* tetragonal zircon BiVO4 (I41/amd), Co substituting for Bi, 12.5% Co: HSE06 (remark: doubtful: the result may have an error that comes from the set-up or the analysis) mean distance from the doped site to its 8 nearest neighbours 2.310 Å
* InGa2Te4 (I-4, no. 82), neutral missing Ga atom, 35-atom cell, μ_i = μ_i(pure element): HSE06 (remark: doubtful: it includes the strain energy of another functional's geometry) formation energy -1.8 eV
* L-Mg2NF, (001)-oriented surface, 7.5-Å-thick slab: r²SCAN ionization energy 4.1 eV
* TaW3 (P4/mmm, no. 123): r2SCAN+SOC density of states within about 0.4 eV of the Fermi level 0.364 states/eV per atom
* CaNbRh2 (P4/mmm, no. 123), (110)-oriented surface, 6.7-Å-thick slab: rev-vdW-DF2 (remark: doubtful: it includes the strain energy of another functional's geometry) surface energy 1.5 J/m²
* Nb2Ni2GeSi (Pmc21), (110) surface, 9.8 Å film: r²SCAN mean distance to the nearest neighbour 2.382 Å, distance between the film's outermost nuclei 8.626 Å, shortest distance between two atoms 2.214 Å
* HfTaSe (P4/nmm, no. 129), W incorporated on the Ta sublattice, 1 out of 8: MS-B86bl (remark: doubtful: it includes the strain energy of another functional's geometry) substitution energy 0.1 eV
* TiCo (Pnma, no. 62): r2SCAN+rVV10 density of states within about 0.4 eV of the Fermi level 0.827 states/eV per atom
* WCo3Al2 (P4/mmm, no. 123), (110)-oriented surface, 7.7-Å-thick slab: LDA density of states within about 0.2 eV of the Fermi level 0.860 states/eV per atom
* YAgSe2 (P-3m1, no. 164), (11-20)-oriented surface, 4.0-Å-thick slab: HSE06 electron affinity 3.6 eV
* SnGe11 (R3), Sb substituting for Sn, 1 in 4: r2SCAN+SOC density of states within about 0.4 eV of the Fermi level 0.162 states/eV per atom
* Sr2ScZrO6 (P21/c), (010) surface, 11.6 Å film: r²SCAN work function 6.5 eV